Calculated properties

| formula | space group | case | theory | density of states within about 0.4 eV of the Fermi level [states/eV per atom] |
|---|---|---|---|---|
| Ca2Ag4ZnAl3 | P-4m2, tetragonal | Pb_{Ag} (site 3 of 3), 1 in 16 | LDA | 0.481 |